Formula  Symmetry  Method  As quadrupolar coupling constant C_Q (absolute value) [MHz]  Highest nuclear quadrupole resonance frequency of arsenic [MHz]  V_zz(S) [×10²¹ V/m²]  Electric field gradient asymmetry η at the sulfur nucleus  S quadrupolar coupling constant C_Q (absolute value) [MHz]  Highest nuclear quadrupole resonance frequency of sulfur [MHz]
ScAsS  No. 62  r2SCAN meta-GGA  173  87.5  -3.49  0.16  5.86  2.94